Al2Se2Te (I41md), at 2 GPa by r²SCAN => lowest ω_opt(Γ) (< 0 if imaginary) 55.16 cm^-1, lattice thermal conductivity (κ_xx + κ_yy + κ_zz)/3 at 300 K 3.856 W m-1 K-1, lattice thermal conductivity perpendicular to the c axis at 300 K 3.797 W m-1 K-1, c-axis lattice thermal conductivity at 300 K 3.973 W m-1 K-1, isotopically pure lattice thermal conductivity κ_pure at 300 K, averaged over x, y and z 3.948 W m-1 K-1